Simulation summary

compound, system, theory, remark, segregation energy from the film's middle (negative if favorable) [eV per Nd]
"freestanding HfO2 membrane with (-111) faces and 6 cation layers, derived from the monoclinic P21/c polymorph", "2 Hf of the outermost cation layer replaced by Nd, with 1 O vacancy, per 44 Å² cell, no adsorbates", PBEsol on r2SCAN+rVV10 geometries, the same calculation in r2SCAN+rVV10 missed its lab check, -1.381